Calculated properties

formula, symmetry, method, remark, result
NiTaO4, I41md, r2SCAN+rVV10, -, reciprocal of the direction-averaged inverse hole effective mass 3.213 m0; maximum local spin moment 0.976 μ_B
RaFAt, P4/nmm, HISS, doubtful, reciprocal of the direction-averaged inverse hole effective mass 0.765 m0
Sr3Lu4O9, R32, r2SCAN, -, reciprocal of the direction-averaged inverse hole effective mass 1.049 m0
Cu2HfSSe2, C2/m, r2SCAN+D3(BJ), -, reciprocal of the direction-averaged inverse hole effective mass 0.849 m0